Calculated properties

DFT-HSE06 gives a vacancy on the Ta sublattice (V_Ta) in Sr2RhTaO6 in I4/m, tetragonal a (-4/-5) thermodynamic transition level above the valence band edge of 1.39 eV and a (-4/-5) thermodynamic transition level below the conduction band edge of 1.63 eV.

DFT-HSE06 gives Ti-site Al (Al_Ti) in Sr5Ti2N6 in C2/c, monoclinic a (0/-1) thermodynamic transition level above the valence band edge of 0.49 eV and a (0/-1) thermodynamic transition level below the conduction band edge of 2.10 eV.